First-principles data

TaMg2N3 (Cmc2_1, No. 36), T/K = 600 / DFT (r2SCAN) / frequency below which phonons contribute 50% of κL 68 1/cm / frequency below which phonons contribute 90% of κL 239 1/cm